Calculated properties

Sr2Mg5In3 (P-4m2) was studied in HSE12s, where its density of states within about 0.4 eV of the Fermi level equals 0.416 states/eV per atom.
Within r2SCAN, a neutral yttrium vacancy (12-fold site) in Y6Ga2Al (P-62m) (supercell size: 27 atoms) is found to have a density of states within about 0.4 eV of the Fermi level of 1.128 states/eV per atom.
A niobium atom occupying a scandium lattice site in Sc4Rh7Ge6 (Im-3m) (substituted fraction x = 1/8) was studied in r2SCAN+D3(BJ)+SOC, where its density of states within about 0.4 eV of the Fermi level equals 0.404 states/eV per atom.
Within LDA, Fe4RhPt (P2/m) is found to have a density of states within about 0.4 eV of the Fermi level of 1.023 states/eV per atom, a spin polarisation near the Fermi level of -43.45 % and a largest spin moment on one atom of 2.739 μB.
A neutral nickel vacancy (site 2 of 2) in Ni4Ag3In3 (P-3m1) (supercell size: 30 atoms) was studied in r2SCAN, where its density of states within about 0.4 eV of the Fermi level equals 0.548 states/eV per atom.
A lutetium atom occupying a scandium lattice site in ScNi2In (Fm-3m) (substituted fraction x = 1/8) was studied in PBEsol, where its density of states within about 0.4 eV of the Fermi level equals 0.670 states/eV per atom.
A lead atom occupying a phosphorus lattice site (site 4 of 5) in ordered NbAs0.125P0.875 (Amm2) (substituted fraction x = 1/14) was studied in PBEsol, where its density of states within about 0.4 eV of the Fermi level equals 0.384 states/eV per atom.
Within HSE06, Ti2Ga5 (P4/mbm) is found to have a density of states within about 0.4 eV of the Fermi level of 0.436 states/eV per atom.
Within BLYP, Al substituting for Co in Zr2CoNi (P21/m) (25% Al) is found to have a density of states within about 0.4 eV of the Fermi level of 0.825 states/eV per atom.
Within r2SCAN, a platinum atom occupying a nickel lattice site in WNi4 (C2/m) (substituted fraction x = 1/24) is found to have a density of states within about 0.4 eV of the Fermi level of 0.964 states/eV per atom.
A neutral copper antisite on the tin site in Ni3AgCu2Sn2 (P-4m2) (supercell size: 32 atoms) was studied in optB88-vdW, where its density of states within about 0.4 eV of the Fermi level equals 0.505 states/eV per atom.
Within BEEF-vdW, CaMg5Al2 (C2/m) is found to have a density of states within about 0.4 eV of the Fermi level of 0.374 states/eV per atom.
A palladium atom occupying a nickel lattice site in NiCo2Ge2 (P-6m2) (substituted fraction x = 1/6) was studied in PBEsol (remark: not the ground state), where its density of states within about 0.4 eV of the Fermi level equals 0.852 states/eV per atom, its spin polarisation near the Fermi level equals -41.15 %, its net spin moment of the cell equals 9.77 μB and its largest spin moment on one atom equals 0.852 μB.
A silicon atom occupying an aluminum lattice site in UAl3 (Pm-3m) (substituted fraction x = 1/24) was studied in PBEsol (remark: not the ground state), where its density of states within about 0.4 eV of the Fermi level equals 1.564 states/eV per atom, its spin polarisation near the Fermi level equals 42.39 % and its largest spin moment on one atom equals 1.696 μB.
Within HSE06, a fluorine atom occupying an oxygen lattice site (site 2 of 3) in Ba2SrTaO6 (P2_1/c) (substituted fraction x = 1/24) is found to have a density of states within about 0.4 eV of the Fermi level of 0.530 states/eV per atom.
Within LDA, Au5SnAs2 (Immm) is found to have a density of states within about 0.4 eV of the Fermi level of 0.390 states/eV per atom.
Within r2SCAN, Pd2Cu9Au3 (I4/mmm) is found to have a density of states within about 0.4 eV of the Fermi level of 0.283 states/eV per atom.
A neutral yttrium vacancy in ordered YZn2Ga0.5Al1.5 (P-4m2) (supercell size: 30 atoms) was studied in MVS, where its density of states within about 0.4 eV of the Fermi level equals 0.290 states/eV per atom.
Within HSEsol, FeCo4Ir7 (P2/m) is found to have a density of states within about 0.4 eV of the Fermi level of 0.558 states/eV per atom, a spin polarisation near the Fermi level of 10.64 %, a largest spin moment on one atom of 3.528 μB and an energy of mixing from Fe5Ir7 and Co5Ir7 in the Cmmm structure of -34.59 meV/atom.
Within PBEsol, a neutral antimony antisite on the niobium site (site 2 of 5) in TaNb12Sb3 (Pmmm) (supercell size: 32 atoms) (remark: doubtful: the average over energy may be far from the value at the Fermi level itself, and can even change the other way) is found to have a density of states within about 0.4 eV of the Fermi level of 0.725 states/eV per atom.
Within vdW-DF-C09, an antimony atom occupying a chromium lattice site in WCr4Al (F-43m) (substituted fraction x = 1/16) is found to have a density of states within about 0.4 eV of the Fermi level of 0.663 states/eV per atom.
SnPd7Te8 (P3m1) (near pair) was studied in rev-vdW-DF2, where its density of states within about 0.4 eV of the Fermi level equals 0.537 states/eV per atom.
Within PBEsol, a neutral nickel vacancy (next to 3 In, 5 Ni and 3 Sn) in Ni6In2SnSb (P-6m2) (supercell size: 30 atoms) is found to have a density of states within about 0.4 eV of the Fermi level of 0.639 states/eV per atom.
Within LDA, a gold atom occupying a cobalt lattice site in Ta2Co (I4/mcm) (substituted fraction x = 1/8) is found to have a density of states within about 0.4 eV of the Fermi level of 0.919 states/eV per atom.